Computed values

SevenNet-0 (machine-learned potential) run on orthorhombic AlBa3O6Sc [Cmcm] finished: cell volume per atom = 16.1 A^3/atom
HSE06 hybrid DFT run on Sc3Se2S [Immm], (001) surface, 22.8 Å film (remark: doubtful: it includes the strain energy of another functional's geometry) finished: specific surface energy = 0.68 J m-2